compound	symmetry	functional	electronic DOS in a window of about ±0.2 eV centered on the Fermi energy [states/eV per atom]
Ti7Te	Fm-3m	GGA-PBEsol	1.338